crystal	system	theory	remark	O-H stretching frequency in the harmonic approximation [cm⁻¹]	O-H bond length [Å]	Bader charge on H [e]
interstitial H in amorphous InGaZnO₄ (cooling rate of 3 × 10¹² K/s)	q = +1, O–H group with O–Zn = 2.00, 2.05 Å, O–In = 2.21 Å, H···O = 1.71 Å to the next O	r²SCAN	a learned potential made the glass; this method's wavenumbers just missed their lab check	3021	1.001	0.61